compound; symmetry; system; method; remark; result
CHCHC(C)O* + O* → CCHC(C)O* + OH* step on the (101̄5) surface of Ru; -; -; optB88-vdW//rev-vdW-DF2; the same calculation in rev-vdW-DF2 missed its lab check; reaction barrier referenced to the separately adsorbed reactants 1.33 eV
interstitial O in a non-crystalline In-Ga-Zn mixed oxide (In:Ga:Zn = 1:4:1 by moles of metal); -; EF at the CBM, referenced to ½O₂; DFT-r2SCAN; "a learned potential made the glass; not checked against measurements, and a related check on crystals missed"; "standard deviation of the formation energy over sites, charge state 0 0.28 eV; standard deviation of the formation energy over sites, charge state -2 0.47 eV"
monoclinic HfO₂(010) sandwiched between TiN(001) electrodes with an excess of 7.5 O atoms/nm²; -; "O atom (bonded to 3 Hf at 2.07 to 2.23 Å and 1 La at 2.30 Å; bonded to the added La; 4.8 Å into the monoclinic HfO2(010) from the electrode's outer plane) at La on Hf's site (3.0 Å into the monoclinic HfO2(010) from the electrode's outer plane) in a stack"; LAK ΔSCF on r²SCAN geometries; "atoms' shifts narrowly missed their lab check; one small model of the interface; includes a wider rearrangement of the stack"; O 1s core-level shift relative to the same atom in the defect-free structure -0.94 eV
HfO₂/Si(001); -; "O atom (bonded to 3 Hf at 2.02 to 2.18 Å; 3.6 Å from the defect's centre; 3.0 Å into the amorphous HfO2 from the interface) at an O vacancy (charge 0; 0.9 Å into the amorphous HfO2 from the interface) in a stack"; PBEsol ΔSCF on HSE06 geometries; "atoms' shifts narrowly missed their lab check; one small model of the interface"; "O 1s core-level shift relative to the same atom in the defect-free structure 0.07 eV; initial-state contribution to the O 1s core-level shift relative to the same atom without the defect 0.12 eV; ΔEB^final(O 1s), screening term only, vs. the same atom without the defect -0.05 eV"
a-SiO₂ (4.1 OH/nm²); -; "Mo(CO)6 adsorbed on a full inhibitor layer of butyl(dimethylamino)dimethylsilane (bound by SiMe2(nBu)(NMe2) + H* → SiC6H15* + C2H7N; 2.1 per nm²), simulation cell cross-section 1.45 nm²"; optB88-vdW//r²SCAN+rVV10; "not checked against measurements; one patch of a glass that a learned potential made; the slab has a lower form"; adsorption energy of the intact molecule, negative when bound -0.61 eV
fluorinated α-Al₂O₃(0001), θ(F) = 15.3 nm⁻²; -; reaction Al* + F* + CH4(g) → Al(CH3)* + HF(g) at a top Al atom (originally bonded to 3 O and 3 F), 1.37 nm^2 surface supercell; rev-vdW-DF2//r²SCAN+rVV10; not checked against measurements; energy change on ligand uptake 2.86 eV
Al₃Ta; I4/mmm; D022 structure, in tension along [110], other stresses relaxed; DFT-r2SCAN; -; Young's modulus E in the linear elastic regime 322 GPa
corundum-type Ga₂O₃; -; tungsten at the gallium position; r²SCAN with HSE06 band edges; a further charge may be stable; "most positive stable charge 3 e; minimum stable charge q_min 0.00 e"
m-HfO₂; -; manganese at an interstitial site, in the lowest-lying minimum on its diffusion path; DFT-PBEsol; "a rival form or path lies close; not checked against measurements"; "relaxation volume at charge +3, Fermi level at the top of the valence band 7.1 Å3; relaxation volume at charge +3, Fermi level at the bottom of the conduction band 11.5 Å3"
α-PbO2-type TiO2 with 2 Er for Ti and 1 O vacancy in 16 formula units; -; lowest arrangement found, stress-free, space group P1; HSE06 on r²SCAN+rVV10 geometries; "not checked against measurements; the α-PbO2-type cell is partly reconstructed; the α-PbO2-type cell's phonons weren't tested; 4f levels left out"; theoretical bandgap 4.19 eV
polar orthorhombic (Pca21) HfO2 with La on 6.25% of the cation sites and compensating vacancies on 1.56% of the O sites; -; (001) film at -2% biaxial strain, one quasi-random Hf30La2O63 cell; DFT-PBEsol; not checked against measurements; "a lattice parameter 5.154 angstrom; cell length b 4.943 angstrom; c 5.159 angstrom"
gaseous tetrakis(ethylmethylamido)zirconium (Zr(NEtMe)4); -; "C atom (bonded to 2 H, N and C; one of 4 alike), isolated-molecule calculation"; r²SCAN+rVV10; -; "C-H bond distance 1.10 angstrom; C-N bond distance 1.44 angstrom; C–C bond length 1.52 angstrom"